DFT results

Compound	Space group	Case	Functional	Remark	Result
monoclinic HfO2	-	Nb incorporated on the Hf sublattice, charge 0, spin 1/2, about C1 symmetry, nucleus: Hf with 7 O at 2.03 to 2.26 Å, 3.28 Å from the atom with the most spin	hybrid DFT (HSE06)	hardly checked against measurements for such a metal; the isotropic part lacks core polarization	¹⁷⁷Hf principal hyperfine coupling constant (smallest in magnitude) 6.94 MHz; hafnium-177 hyperfine interaction tensor eigenvalue with the middle absolute value 7.27 MHz; largest-magnitude principal value of the ¹⁷⁷Hf hyperfine tensor 8.00 MHz
reaction ZrCpCl3* + H* → ZrCpCl2* + HCl* on Al-terminated D023-ZrAl3(110)	-	-	harmonic transition-state theory on RPBE//rev-vdW-DF2	the path's real top is probably higher; only an estimate, as no saddle converged	log10 of the site-normalized forward rate constant in s⁻¹ at unit coverages, 200 °C -0.5; log10 of the site-normalized forward rate constant in s⁻¹ at unit coverages, 300 °C 1.9; log10 of the site-normalized forward rate constant in s⁻¹ at unit coverages, 400 °C 3.6; lg(k_rev/s⁻¹) at 300 °C, site-normalised, unit coverages 9.0
Pt(CH3)2(cod)(g) + Al(CH3)2Cl(g) → Pt(CH3)(cod)Cl(g) + Al(CH3)3(g)	-	cod: 1,5-cyclooctadiene	transition-state theory with Eckart tunneling on PW6B95-D3(BJ)//ωB97X-D3(BJ)	not checked against measurements; part of the path wasn't followed, so the barrier may be higher; overstated, as the saddle lies below the reactants	common logarithm of the high-pressure limiting rate coefficient in cm³ molecule⁻¹ s⁻¹ at 100 °C -16.5; common logarithm of the high-pressure limiting rate coefficient in cm³ molecule⁻¹ s⁻¹ at 200 °C -16.0; common logarithm of the high-pressure limiting rate coefficient in cm³ molecule⁻¹ s⁻¹ at 300 °C -15.9; common logarithm of the high-pressure limiting rate coefficient in cm³ molecule⁻¹ s⁻¹ at 400 °C -15.9
SiH2Cl2 adsorbed on the Si-terminated TaSi2(10-12) surface pre-covered by 9.2 Cl nm⁻²	-	1.53 nm² of surface per periodic cell	r²SCAN+rVV10//rev-vdW-DF2	the same calculation in rev-vdW-DF2 missed its lab check on clean surfaces; the surface itself rearranges; the layer rearranges into a lower form than its reference; it may split as it lands; may include a further rebuilding of the surface; the layer is metastable	adsorption energy E_ads (negative = bound) -0.32 eV
a single Hf adatom at an A step (with a square microfacet) of Os(0001)	-	-	transition-state theory on r²SCAN+rVV10	this method missed its lab check on barriers; the program warned about an electronic state	rate constant k(25 °C) per path for descent of the step by hopping 0.035 s⁻¹; rate constant k(100 °C) per path for descent of the step by hopping 21 s⁻¹; rate constant k(250 °C) per path for descent of the step by hopping 31000 s⁻¹; rate constant k(400 °C) per path for descent of the step by hopping 1.7e+06 s⁻¹
NH3* on NH-precovered Ir(211), 9.1 NH nm⁻²	-	1.09 nm² of surface per periodic cell	RPBE//rev-vdW-DF2	the same calculation in rev-vdW-DF2 missed its lab check on clean surfaces	adsorption energy E_ads (negative = bound) -0.29 eV; adsorption energy penalty vs. the clean surface (positive = weaker binding) 0.66 eV
amorphous In-Zn mixed oxide with a molar In-to-Zn ratio of 5:1	-	O atom (bonded to 4 In; 3.47 Å from the defect) at an O vacancy with one H 2.1 Å away (charge -1; as H on metal; the missing O was bonded to 3 In; the metals nearest to the vacant site are In at 1.7 Å, In at 1.8 Å, In at 2.2 Å, In at 3.6 Å and In at 3.9 Å)	DFT (r2SCAN)	not checked against measurements; a learned potential made the glass; the structure isn't a minimum in HSE06; metals trap two of the electrons, and in HSE06 such forms are almost never as stable as charge +1; without the cell's charged background, about 0.2 eV higher per unit of positive charge; with the core hole its sign may differ	ΔE_B(O 1s, initial state) with respect to the pristine-film O average 0.09 eV; initial-state ΔBE(O 1s) vs. the same atom without the defect -0.16 eV
reaction Al(Me-amd)I2* → AlI2* + Me-amd* on Al/Cu-terminated θ-CuAl2(101)	-	Me-amd: N,N'-dimethylacetamidinate	rev-vdW-DF2	this method puts whole depositions too far uphill	reaction energy at infinite separation of the adsorbed species 0.38 eV
amorphous Ga-Zn mixed oxide with a molar Ga-to-Zn ratio of 1:2	-	O atom (bonded to 1 Ga and 3 Zn at 1.84 to 2.28 Å), pristine, quenched model 3	r²SCAN with semicore states	such values missed their lab check; a learned potential made the glass	¹⁷O quadrupolar coupling constant C_Q 2.43 MHz
Pb single atom + V_Se(top) in free-standing 1T-HfSe2 monolayer	-	adatom site after deposition from below	r²SCAN+rVV10	the spin state depends on the k-mesh	Hirshfeld spin population of Pb, N↑ − N↓ 0.01 μB; total spin moment of the cell 2 μB
gas-phase protolysis ScCp3 + N2H4 → Sc(NH2NH)Cp2 + CpH	-	-	r²SCAN-D4//ωB97X-D3(BJ)	the same calculation in ωB97M-V missed its lab check on activation energies	H(TS) − ΣH(isolated starting reactants) at 298 K for step 2 of 2 on the singlet path -28.5 kJ/mol
clean (110) surface of tungsten	-	band of the W-C stretch of CH bonded to two C and W (mixed with the skeletal bend at CH bonded to two C and two W; skeletal bend at CH bonded to two C and W; the lower in wavenumber of 2 such; one mode per cell) at the reacting site after the step aniline → NHPh* + H* (aniline dissociates at a bond to H), cell covering 1.1 square nanometres	DFT-PBEsol	such values missed their lab check in r2SCAN+rVV10; the product may have lower forms	harm. freq. 479 cm⁻¹
oxidation of the Si–Ge bond in the SiGe cluster model Si(GeH3)(OH)2-GeH3 by HO2⁻ in water	-	stepwise oxidation mechanism, 6 additional explicit waters, etchant concentration 1 mol/L	r²SCAN-D4/SMD//B3LYP-D4	this method missed its lab check; the change with temperature is unreliable; ωB97M-V's barriers for Ge and SiGe are far above those from measured etch rates	log₁₀(k_TST/s⁻¹) per bond (80 °C, [etchant] = 1 M) 6.7
α-cristobalite SiO2(101) with 4.9 single silanols per nm²	-	band of the O-C stretch of CH3 bonded to O (mixed with the Hf-O stretch of O bonded to C and Hf; the highest in wavenumber of 3 such; one mode per cell) at the reacting site before the step O-Hf(OMe)3* + H2S → O-Hf(OMe)2(SH)* + MeOH (earlier: Hf(OMe)4 monomer binds at O-H and loses OMe as MeOH), 1.6 nm² cell	rev-vdW-DF2	-	average bond length for the stretching mode 1.405 Å
HfZrO4	Pc	Al on Hf's site next to W on Hf's site, polar orthorhombic phase, Hf and Zr in alternate (001) planes, charge 0, spin 1/2, about C1 symmetry, nucleus: W with 7 O at 1.89 to 2.29 Å, part of the defect and with the most spin	hybrid DFT (HSE06)	transition-metal guests' couplings missed their lab check; much of the isotropic part may be the PAW potential's error; the PAW potential made test molecules' isotropic parts too large; the orbital term is left out, and may be large; the isotropic part lacks core polarization; in a test radical the isotropic part was over 25% off the all-electron value	tungsten-183 principal hyperfine parameter of least magnitude -136 MHz; ¹⁸³W A-tensor principal component with the second-largest absolute value -151 MHz; tungsten-183 hyperfine interaction tensor eigenvalue of greatest magnitude -250 MHz
CoSi2(210) surface	Fm-3m	15.4 Å fluorite-type slab, relaxed in 1×1, terminated by Co on one side and Si on the other after cleaving between planes 0.59 Å apart, Si-side surface, Co at 1.71 Å below the outermost atom	DFT (r2SCAN)	r2SCAN probably overstates the clean faces' magnetism	outward displacement from the ideal bulk position -0.05 Å; displacement parallel to the surface from the ideal bulk site 0.01 Å; q_Bader -1.20 e; nearest Co–Si separation 2.248 Å